TaPd<sub>7</sub> [C2/m, No. 12], Vac<sub>Pd</sub>[0] center (next to 10 Pd and 2 Ta), 32-atom simulation cell / r2SCAN / avg. 1NN radial relaxation around the defect (+ outward, − inward) -0.046 Å / maximum displacement of a host atom from its unrelaxed position 0.105 Å
SrIr<sub>2</sub>B<sub>2</sub> [Fddd, No. 70], Vac<sub>Sr</sub>[0] center, 30-atom simulation cell / r2SCAN / avg. 1NN radial relaxation around the defect (+ outward, − inward) -0.005 Å / maximum displacement of a host atom from its unrelaxed position 0.048 Å